Compound; Space group; Theory; Result
Mg2Pd3Pt3; Pmmm, #47; DFT-r2SCAN; "imaginary part of the dielectric constant due to interband transitions at 3 eV 11; imaginary part of the dielectric constant due to interband transitions at 5 eV 5.0"
Au3Ge; Pmm2, #25; DFT-r2SCAN; "imaginary part of the dielectric constant due to interband transitions at 3 eV 11; imaginary part of the dielectric constant due to interband transitions at 5 eV 6.0"
SnTe; Cmcm, #63; r2SCAN+rVV10; "imaginary part of the dielectric constant due to interband transitions at 3 eV 15; imaginary part of the dielectric constant due to interband transitions at 5 eV 5.3"
BaAu5In2; Immm, #71; DFT-r2SCAN; "imaginary part of the dielectric constant due to interband transitions at 3 eV 6.1; imaginary part of the dielectric constant due to interband transitions at 5 eV 4.8"
La3Pd4Ga2; C2/m, #12; DFT-r2SCAN; "imaginary part of the dielectric constant due to interband transitions at 0.5 eV 97; imaginary part of the dielectric constant due to interband transitions at 0.75 eV 51; imaginary part of the dielectric constant due to interband transitions at 1 eV 35; imaginary part of the dielectric constant due to interband transitions at 1.25 eV 27; imaginary part of the dielectric constant due to interband transitions at 1.5 eV 21; imaginary part of the dielectric constant due to interband transitions at 2 eV 12"
Nb3Rh4In; Pmma; DFT-r2SCAN; "imaginary part of the dielectric constant due to interband transitions at 0.5 eV 109; imaginary part of the dielectric constant due to interband transitions at 0.75 eV 77; imaginary part of the dielectric constant due to interband transitions at 1 eV 58; imaginary part of the dielectric constant due to interband transitions at 1.25 eV 43; imaginary part of the dielectric constant due to interband transitions at 1.5 eV 33; imaginary part of the dielectric constant due to interband transitions at 2 eV 27"
LaPt2AlSi; P4/nmm, #129; DFT-r2SCAN; "imaginary part of the dielectric constant due to interband transitions at 3 eV 9.1; imaginary part of the dielectric constant due to interband transitions at 5 eV 8.5"
Na2Pt3In; R-3m, #166; DFT-r2SCAN; "imaginary part of the dielectric constant due to interband transitions at 0.5 eV 34; imaginary part of the dielectric constant due to interband transitions at 0.75 eV 36; imaginary part of the dielectric constant due to interband transitions at 1 eV 24; imaginary part of the dielectric constant due to interband transitions at 1.25 eV 32; imaginary part of the dielectric constant due to interband transitions at 1.5 eV 31; imaginary part of the dielectric constant due to interband transitions at 2 eV 15"
CaAu4Zn6; P-6m2, #187; DFT-r2SCAN; "imaginary part of the dielectric constant due to interband transitions at 0.5 eV 120; imaginary part of the dielectric constant due to interband transitions at 0.75 eV 83; imaginary part of the dielectric constant due to interband transitions at 1 eV 57; imaginary part of the dielectric constant due to interband transitions at 1.25 eV 42; imaginary part of the dielectric constant due to interband transitions at 1.5 eV 28; imaginary part of the dielectric constant due to interband transitions at 2 eV 15"
Pt5GaBi; P4/mmm; DFT-r2SCAN; "imaginary part of the dielectric constant due to interband transitions at 0.5 eV 61; imaginary part of the dielectric constant due to interband transitions at 0.75 eV 63; imaginary part of the dielectric constant due to interband transitions at 1 eV 54; imaginary part of the dielectric constant due to interband transitions at 1.25 eV 66; imaginary part of the dielectric constant due to interband transitions at 1.5 eV 48; imaginary part of the dielectric constant due to interband transitions at 2 eV 32"
LiTl3Sb2Se6; C2/m, #12; r2SCAN+rVV10; "imaginary part of the dielectric constant due to interband transitions at 3 eV 18; imaginary part of the dielectric constant due to interband transitions at 5 eV 4.9"
Mg2Ni3Si; P6_3/mmc, #194; DFT-r2SCAN; "imaginary part of the dielectric constant due to interband transitions at 0.5 eV 122; imaginary part of the dielectric constant due to interband transitions at 0.75 eV 72; imaginary part of the dielectric constant due to interband transitions at 1 eV 47; imaginary part of the dielectric constant due to interband transitions at 1.25 eV 32; imaginary part of the dielectric constant due to interband transitions at 1.5 eV 22; imaginary part of the dielectric constant due to interband transitions at 2 eV 16"
Y3Mg2In4; C2/m; DFT-r2SCAN; "imaginary part of the dielectric constant due to interband transitions at 3 eV 16; imaginary part of the dielectric constant due to interband transitions at 5 eV 5.7"
NiAl5; P4/mmm; DFT-r2SCAN; "imaginary part of the dielectric constant due to interband transitions at 0.5 eV 131; imaginary part of the dielectric constant due to interband transitions at 0.75 eV 134; imaginary part of the dielectric constant due to interband transitions at 1 eV 83; imaginary part of the dielectric constant due to interband transitions at 1.25 eV 64; imaginary part of the dielectric constant due to interband transitions at 1.5 eV 50; imaginary part of the dielectric constant due to interband transitions at 2 eV 40"
alpha-LuAlB4; -; DFT-r2SCAN; "imaginary part of the dielectric constant due to interband transitions at 0.5 eV 79; imaginary part of the dielectric constant due to interband transitions at 0.75 eV 45; imaginary part of the dielectric constant due to interband transitions at 1 eV 25; imaginary part of the dielectric constant due to interband transitions at 1.25 eV 18; imaginary part of the dielectric constant due to interband transitions at 1.5 eV 14; imaginary part of the dielectric constant due to interband transitions at 2 eV 9.6"
Ca2Pd3Ga4Si; P-4m2, #115; DFT-r2SCAN; "imaginary part of the dielectric constant due to interband transitions at 3 eV 8.0; imaginary part of the dielectric constant due to interband transitions at 5 eV 5.9"